At the MS-B86bl level, the (101) surface of HfTa5Mo4 (space group P4/mmm) (12.6 Å thin film) (remark: doubtful: it includes the strain energy of another functional's geometry) shows a γ_surf of 2.95 J/m^2.
According to r2SCAN+SOC, the (110) surface of CdS (space group P42/mnm) (17.5 Å film) (remark: doubtful: it includes the strain energy of another functional's geometry) has a γ_surf of 1.17 J/m^2.
According to DFT-HSE06, the (110) surface of Y4Au3Zn (space group P4/mmm) (12.6 Å thin film) (remark: doubtful: it includes the strain energy of another functional's geometry) has a γ_surf of 1.08 J/m^2.
According to BLYP, the (100) surface of BaAg5Zn2 (space group Immm) (10.4 Å film) (remark: doubtful: it includes the strain energy of another functional's geometry) has a γ_surf of 0.48 J/m^2.
At the PET-OMAD-S (machine-learned potential) level, the (001) surface of NbGe (space group P2_13) (15.3 Å thin film) shows a γ_surf of 1.92 J/m^2.
At the DFT-HSE06 level, the (110) surface of ReGaSi (space group P4/nmm) (4.5 Å thin film) (remark: doubtful: it includes the strain energy of another functional's geometry) shows a γ_surf of 2.39 J/m^2.
According to DFT-HSE06, the (10-10) surface of FeCo3 (space group P-3m1) (8.5 Å film) (remark: doubtful: it includes the strain energy of another functional's geometry) has a γ_surf of 1.67 J/m^2.
According to DFT-PBEsol, the (10-10) surface of Nb2IrCo3 (space group P6_3/mmc) (4.1 Å thin film) has a γ_surf of 2.85 J/m^2.
According to DFT-PBEsol, the (101) surface of LaTaO4 (lanthanum orthotantalate) (space group I4_1/a) (14.6 Å thin film) has a γ_surf of 0.96 J/m^2.
At the HISS level, the (001) surface of Al12Si (space group Im-3) (7.6 Å thin film) (remark: doubtful: it includes the strain energy of another functional's geometry) shows a γ_surf of 0.91 J/m^2.
At the DFT-HSE06 level, the (10-10) surface of MgCuP (space group P-62m) (10.9 Å thin film) (remark: doubtful: it includes the strain energy of another functional's geometry) shows a γ_surf of 1.08 J/m^2.
At the DFT-HSE06 level, the (11-20) surface of BaMgBiH (space group P3m1) (4.8 Å thin film) shows a γ_surf of 0.59 J/m^2.
According to DFT-r2SCAN, the (100) surface of Sc2Se2Te (space group Immm) (5.9 Å thin film) has a γ_surf of 0.96 J/m^2.
According to SevenNet-0 (machine-learned potential), the (100) surface of TaPtNiCu (space group I-4m2) (5.7 Å film) has a γ_surf of 1.70 J/m^2.
According to DFT (LDA), the (10-10) surface of ZrTi5 (space group P-62m) (4.4 Å thin film) (remark: doubtful: it includes the strain energy of another functional's geometry) has a γ_surf of 2.20 J/m^2.
According to HSE12s, the (001) surface of AuBiTe (space group P2_13) (13.8 Å thin film) (remark: doubtful: it includes the strain energy of another functional's geometry) has a γ_surf of 0.24 J/m^2.
According to DFT-PBEsol, the (10-10) surface of ThNF (thorium nitride fluoride) (space group R-3m) (3.4 Å thin film) has a γ_surf of 1.32 J/m^2.
At the DFT-r2SCAN level, the (101) surface of Ru2CuAl3 (space group P4/mmm) (11.4 Å thin film) shows a γ_surf of 2.63 J/m^2.
At the PET-OMat-S (machine-learned potential) level, the (11-20) surface of YScCSe (space group R3m) (7.1 Å thin film) shows a γ_surf of 1.12 J/m^2.
At the HSE03 level, the (10-10) surface of ZrRh3Zn2 (space group P-3m1) (3.8 Å thin film) (remark: doubtful: it includes the strain energy of another functional's geometry) shows a γ_surf of 2.03 J/m^2.
According to HSE12s, the (11-20) surface of IrRh2Pt (space group R-3m) (8.1 Å thin film) (remark: doubtful: it includes the strain energy of another functional's geometry) has a γ_surf of 2.63 J/m^2.
At the DFT-r2SCAN level, the (100) surface of WPt4Cu3 (space group I4/mmm) (5.8 Å thin film) shows a γ_surf of 2.26 J/m^2.
According to HSE12s, the (10-10) surface of YCoGa (space group P-62m) (6.0 Å thin film) (remark: doubtful: it includes the strain energy of another functional's geometry) has a γ_surf of 1.46 J/m^2.
At the mBEEF level, the (110) surface of LiTl (space group Pm-3m) (16.9 Å thin film) (remark: doubtful: it includes the strain energy of another functional's geometry) shows a γ_surf of 0.45 J/m^2.